Compound  Space group  System  Theory  Remark  Result
KSrBiI6  P312  -  WC  -  Voigt–Reuss–Hill shear modulus 2.80 GPa; E_Hill 7.62 GPa; c11 17.23 GPa; c12 11.09 GPa; c13 6.05 GPa
YOs  P6_3/mmc  -  r2SCAN+D3(BJ)  -  ΔEf -0.24 eV per atom
AlSiTe  R-3m  -  rev-vdW-DF2  -  lowest zone-centre optic mode frequency (negative when imaginary) 43.77 cm⁻¹
CsF2  I4/mmm  +1.8% shear strain between [110] and [001]  PBEsol  doubtful: the differences between the cells may be largely numerical noise or rounding; without LO-TO splitting  highest phonon wavenumber at q = 0 (without LO–TO splitting) 302 cm⁻¹
Cs2NaRhI4Br2  C2/m  -  r2SCAN+D3(BJ)  -  lowest zone-centre optic mode frequency (negative when imaginary) 25.49 cm⁻¹; ⟨ε∞⟩ 3.921; n_avg (long-wavelength limit, mean over directions) 1.980
HfIr2Si2  I4/mmm  -  PBEsol  without LO-TO splitting  highest phonon wavenumber at q = 0 (without LO–TO splitting) 591 cm⁻¹
Ru2RhCo  P2/m  -  LDA  -  average vF 4.570 10⁵ m/s
AgCd2InS4  I-42m  on the lattice of AgZn2InS4  HSE12s  -  calculated bandgap 2.15 eV